formula	system	theory	remark	result
a-In-Ga-O (cation ratio In:Ga = 1:1)	O atom (bonded to 1 In and 2 Ga; 2.97 Å from the defect) at an O vacancy holding one H (charge +1; as H on metal; the missing O was bonded to 1 In and 2 Ga; nearest metals Ga at 1.6 Å, In at 2.1 Å, Ga at 2.1 Å, In at 3.5 Å and Ga at 3.7 Å)	LAK on r²SCAN geometries	such values missed their lab check; a learned potential made the glass	¹⁷O quadrupolar coupling constant C_Q 5.05 MHz
reaction TiCpCl3* → TiCl3* + (Cp)* on Al-terminated γ-TiAl(110) precovered with 7.3 Cl per nm²	1.37 nm² cell	RPBE//rev-vdW-DF2	the surface itself rearranges; the program warned about an electronic state; counts from the reactant's rearranged layer; the search may have missed a lower arrangement of the layer; may include a further rebuilding of the surface; the layer is metastable; a lower path may have been missed; only an estimate, as no saddle converged	apparent activation energy relative to the gas-phase reactant 3.11 eV